Calculated properties

Within DD-RSH-CAM, orthorhombic Zr2TiGeO8 (Cmm2, No. 35) is found to have a calculated maximum bandgap in the neighbourhood of the Fermi energy of 4.851 eV and a calculated energy gap between occupied and unoccupied states of 4.851 eV.

Within DD-PBE0, a sulfur atom occupying an oxygen lattice site (next to 1 Zn) in orthorhombic Sr2ZnO3 (Immm, No. 71) (1 out of 15) is found to have a calculated maximum bandgap in the neighbourhood of the Fermi energy of 3.174 eV and a calculated energy gap between occupied and unoccupied states of 3.174 eV.

When undoped ScCuO2 (phase not stated) is measured, the optical gap is 3.3 eV. A selenium atom occupying an oxygen lattice site in 2H-ScCuO2 (P63/mmc, No. 194) (1 out of 16) was studied in HISS, where its calculated maximum bandgap in the neighbourhood of the Fermi energy equals 3.765 eV and its calculated energy gap between occupied and unoccupied states equals 3.765 eV.

Rb2LaBiS4 (P2/m) was studied in SOGGA, where its calculated maximum bandgap in the neighbourhood of the Fermi energy equals 1.934 eV and its calculated energy gap between occupied and unoccupied states equals 1.934 eV.

Within PBE0, a neutral selenium-on-tellurium antisite defect (site 2 of 3) in monoclinic Fe2Te3Se (Pm, No. 6) (24-atom supercell) is found to have a calculated maximum bandgap in the neighbourhood of the Fermi energy of 1.894 eV and a calculated energy gap between occupied and unoccupied states of 1.894 eV.

Within HSE06, a neutral vacant aluminum site in rhombohedral Zn2CrAl3O8 (R-3m, No. 166) (28-atom supercell) (remark: doubtful) is found to have a calculated maximum bandgap in the neighbourhood of the Fermi energy of 1.514 eV.

Within DD-RSH-CAM, orthorhombic Zn2AlNO2 (Cmc21, No. 36) is found to have a calculated maximum bandgap in the neighbourhood of the Fermi energy of 4.499 eV and a calculated energy gap between occupied and unoccupied states of 4.499 eV.

Neutral oxygen in an interstitial position in monoclinic Mg2HgZn2Se5 (Cm, No. 8) (30-atom supercell) was studied in M06-2X, where its calculated maximum bandgap in the neighbourhood of the Fermi energy equals 4.159 eV and its calculated energy gap between occupied and unoccupied states equals 4.159 eV.